Calculated properties

Compound & System & Method & Remark & Result \\
\hline
borophosphosilicate glass with a 3:2:14 molar ratio of boron to phosphorus to silicon (model composition Si$_{28}$B$_{6}$P$_{4}$O$_{75}$) & reaction B-O + NH3 → B-NH2 + H-O of one molecule with one B-O bond, molecule still unreacted next to one typical bond of 1.36 Å, first shell of 3 O around the attacked B and 1 B + 1 Si around the departing O, whose bond angle is 127° & r²SCAN+rVV10 & the glass is a bond-switching model & B···O separation of the attacked centre and the leaving atom 1.43 Å; B–N_mol distance at the attacked B 1.68 Å; separation of the migrating hydrogen from the molecule-derived nitrogen 1.03 Å; distance d(O–H) between the leaving and transferred atoms 2.61 Å \\
BSG (Si$_{30}$B$_{8}$O$_{72}$, B:Si = 4:15) & reaction B-O + H2O → B-OH + H-O of one molecule with one B-O bond, molecule still unreacted next to one typical bond of 1.36 Å, first shell of 3 O around the attacked B and 1 B + 1 Si around the departing O, whose bond angle is 125° & r²SCAN+rVV10 & the glass is a bond-switching model & B···O separation of the attacked centre and the leaving atom 1.40 Å; B–O_mol distance at the attacked B 1.76 Å; separation of the migrating hydrogen from the molecule-derived oxygen 0.98 Å; distance d(O–H) between the leaving and transferred atoms 2.52 Å \\